[ωB97M-V/SMD//B3LYP-D4] transition state for cleaving the Ti-O bond of the Ti(OH)₃-OTi(OH)₃ cluster model of TiO₂ with water in aqueous solution, no further explicit waters, etchant at 1 mol/L, hydrolysis; at this point: Ti-O breaks: Ti–O(leaving group) Wiberg bond index = 0.07, IAO charge on the central Ti atom = 1.52 e, intrinsic atomic orbital (IAO) charge of the departing oxygen = -0.77 e